Calculated properties

At the HSE06-D3(BJ)//r2SCAN+rVV10 level, the reaction O-SiH2(NHtBu)* + iPrOH → O-SiH2(OiPr)* + tBuNH2 (co-reactant's ligand exchange; following O-H* + SiH2(NHtBu)2 → O-SiH2(NHtBu)* + tBuNH2; the grafted Si is bonded to one O of the surface) on α-cristobalite SiO2(101) with 4.9 single silanols per nm² (1.63 nm² cell) (remark: r2SCAN+rVV10 missed its lab check on barriers; a higher saddle may lie on the way; the by-product is still bonded) shows a ΔE‡_rev (adsorbed products → TS) of 0.19 eV.